According to r2SCAN meta-GGA, the recoil ejection of Br from the surface of aminated monoclinic HfO2(001), with 3.8 bridging NH2 and 3.8 bridging OH per nm², then modified (NH2 replaced by Br: 0.9 per nm²) (PKA: Br with 1 Br–Hf bond to the surface, depth from topmost atom: 0.19 Å, direction: outward normal, cell: 1.06 nm², temperature: 0 K) has an initial length of the Br–Hf bond to the surface of 2.75 Å, a Bader charge on the kicked Br atom before the kick of -0.71 e and a mean Bader charge on the bonded Hf neighbors before the kick of 2.56 e.